{"compound": "gallium mononitride (GaN)", "system": "Mo interstitial, charge +3, spin 3/2, about Cs symmetry, nucleus: Ga with 4 N at 1.82 to 2.21 Å, 1 Mo at 2.48 Å and 1 Ga at 2.62 Å, 2.48 Å from the atom with the most spin", "method": "DD-PBE0 on HSE06 geometries", "⁶⁹Ga quadrupole coupling constant [MHz]": -61.3, "N↑ − N↓ in the atom's Voronoi cell [electrons]": 0.044}
{"compound": "beta-gallium sesquioxide", "system": "defect pair of an Al atom occupying a Ga lattice site and a Li atom occupying a Ga lattice site, charge 0, spin 1, on the Ga site with 4 O at a mean 1.84 Å and the Ga site with 6 O at a mean 2.00 Å, about C1 symmetry, nucleus: Ga with 4 O at 1.81 to 1.90 Å, 4.69 Å from the atom with the most spin", "method": "DD-PBE0 on HSE06 geometries", "⁶⁹Ga quadrupole coupling constant [MHz]": -23.8, "N↑ − N↓ in the atom's Voronoi cell [electrons]": -0.007}